DFT results

Crystal	Space group	Case	Theory	Remark	Result
Cr atom dissolved interstitially in amorphous Si3N4	-	ε_F = E_g/2, referenced to the VBM	DD-PBE0 on r2SCAN geometries	not checked against measurements; a learned potential made the glass; no lower charge was tried; the guest binds to a flaw of the glass in some cells	lowest-energy charge state 0.00 e
TaN(111) barrier junction (7 atomic planes, rock salt, Ta-terminated) between C40 NbSi2(0001) contacts	-	layers named in order from the bottom, domain matching 3:7:3 in surface cells, strain within 0.6%, close-packed rows offset in azimuth by 17° then 17° relative to the preceding layer	r²SCAN	this method missed its lab check; an idealized interface; it has moments that may be an artifact	work of adhesion between the lower NbSi2 and the TaN 4.63 J/m²
α-Al2O3	R-3c	Ag on Al's site, charge 0, spin 1, about C3 symmetry	PBEsol on HSE06 geometries	-	total spin population on the Ag atoms 0.77 electrons; total spin population on the Al atoms 0.01 electrons; total spin population on the O atoms 1.22 electrons
Ge4SeS3	P-1	vanadium substituting for Ge, chemically ordered alloy, 2i position bonded to 3 sulfur atoms at 2.44 Å on average, referenced to the pure elemental phases	r2SCAN+rVV10 with HSE06 band edges	not checked against measurements	formation energy (E_F = E_g/2) -1.10 eV; most stable charge state with the Fermi level at midgap 0.00 e
SiO2/Si(110) stack	-	Si atom (bonded to 3 Si at 2.36 to 2.51 Å; 2.1 Å from the defect's centre; 8.9 Å into the Si from the interface) at a Si vacancy (charge 0; 8.6 Å into the Si from the interface) in a stack	HSE06 ΔSCF	atoms' shifts narrowly missed their lab check; one small model of the interface; the frozen core made Si's shifts 12% too large in test molecules	Si 2p binding energy shift with respect to the same atom without the defect 0.11 eV
Zn7MgSe8	F-43m	Er substituting for Zn, at the 4b lattice site of an ordered alloy, with 4 selenium neighbours averaging 2.47 Å from the site, atoms exchanged with the pure elemental phases	r2SCAN with HSE06 band edges	the guest's 4f shell is frozen; not checked against measurements	formation energy (E_F = E_g/2) -1.99 eV; most stable charge state with the Fermi level at midgap 1 e
wurtzite AlN	P63mc	Ta on Al's site, net spin 1 μB at charge +1 and 2 μB at charge 0	r²SCAN	-	mass-weighted displacement ΔQ between charge states +1 and 0 1.97 amu^½ Å; largest atomic displacement between the +1 and 0 charge states 0.13 Å
amorphous In-Zn oxide (In:Zn = 1:3)	-	Zn atom (bonded to 4 O; 3.22 Å from the defect) at an O vacancy (charge +2; the missing O was bonded to 2 In and 2 Zn; nearest metals Zn at 2.1 Å, Zn at 2.5 Å, In at 2.5 Å, Zn at 2.9 Å and In at 2.9 Å)	HSE06 on r2SCAN geometries	such values missed their lab check; a learned potential made the glass; includes a lasting rearrangement of the glass	⁶⁷Zn C_Q -16.3 MHz
reaction MoO2(acac)2* → MoO2(CH3C(O)CC(CH3)O)(acac)* + H* on Mo(110) precovered with 14.3 Zn per nm²	-	1.75 nm² cell, acac: acetylacetonate	rev-vdW-DF2	this method missed its lab check on clean surfaces' barriers; it binds differently on the clean surface	transition-state energy relative to that on the clean surface, both referenced to the gas phase 5.80 eV
otherwise bare GaP(110) slab with adsorbed GaMe3	-	associative (non-dissociative) adsorption at 0.80 nm⁻²	r2SCAN+rVV10	at best metastable, as a reacted form is lower in r2SCAN+rVV10	shortest bond from adsorbate Ga to surface P 2.56 Å; largest change in Ga-C bond length on adsorption 0.053 Å; largest change in C-H bond length on adsorption 0.012 Å
gas-phase reaction MoOF4 + SiH(NH2)3 → MoH(OSi(NH2)3)F4	-	second reactant: a molecular model of a hydride on nitride; surface modeled: silicon nitride	ωB97X-D3(BJ)	the new group bends back onto the metal, which a surface may not allow	partial charge on the product's molybdenum atom (Hirshfeld scheme) 0.96 e; partial charge on the product's silicon atom (Hirshfeld scheme) 0.51 e
aqueous conversion of [WO2(C2H4NO2)(OH)2]⁻ (distorted octahedral, singlet, ligand bound by 1 O on N and 1 carbonyl O, protonated at amide N) to [WO3(C2H4NO2)]⁻ (trigonal bipyramidal, singlet, ligand bound by 1 O on N and 1 carbonyl O, protonated at amide N)	-	balanced by liquid water; ligand, in any protonation state: acetohydroxamate	LC-ωPBE-D3(BJ)/SMD//B3LYP-D4 with no outer waters	not checked against measurements	standard Gibbs free energy change at 25 °C 2.5 kJ mol⁻¹